{"formula": "CdHgScNa", "sg": "P4mm, no. 99", "case": "neutral Sc_Cd, relative to the pure elements, supercell of 32 atoms", "xc": "PBEsol", "ΔEf [eV]": 0.8}
{"formula": "InCu₂ScO₄ (010) surface", "sg": "C2/m, no. 12", "case": "8.1 Å slab", "xc": "LDA", "theoretical bandgap [eV]": 0.8}
{"formula": "Au₅Sr", "sg": "P6/mmm, no. 191", "xc": "r2SCAN", "DOS within ~0.4 eV of EF [states/eV per atom]": 0.335}
{"formula": "SnSiO₄", "sg": "Cmmm, no. 65", "xc": "rigid-ion Morse (force field)", "cell volume per atom [Å^3/atom]": 10}
{"formula": "Cd2SSe", "sg": "Pmn21", "case": "(100) surface, 8.4 Å film", "xc": "HSE06@PBE", "ionisation energy [eV]": 6.5}
{"formula": "ReTaS₂Te₂", "sg": "Imm2, no. 44", "xc": "MACE-MPA-0 (machine-learned potential)", "compression modulus [GPa]": 65}
{"formula": "Ni₃CoSi₈", "sg": "Pm-3m, no. 221", "xc": "rSCAN", "DOS within ~0.4 eV of EF [states/eV per atom]": 0.180}
{"formula": "TiO₂-II (001) surface", "case": "12.2 Å slab", "xc": "PBE", "remark": "doubtful: it includes the strain energy of another functional's geometry", "specific surface energy [J/m²]": 1.0, "observed": "TiO2 (rutile, P42/mnm): mean surface energy 2.2 J/m² (surface enthalpy)"}
{"formula": "cubic KBH₄ (110) surface", "sg": "F-43m, no. 216", "case": "4.7 Å slab", "xc": "RPBE+D3", "specific surface energy [J/m²]": 0.3}
{"formula": "Mo₅Ti₂", "sg": "C2/m, no. 12", "xc": "r2SCAN", "E_form [eV per atom]": -0.1}
{"formula": "Ge₂SiN₄", "sg": "Pm, no. 6", "case": "neutral V_Ge (site 4 of 4), simulation box of 28 atoms", "xc": "r2SCAN+D3(BJ)", "remark": "doubtful", "cell spin magnetic moment [μB]": 4}
{"formula": "AlGa₄P₃As₂", "sg": "Cm, no. 8", "case": "neutral P_As, relative to the pure elements, supercell of 30 atoms", "xc": "PBE", "ΔEf [eV]": -0.2}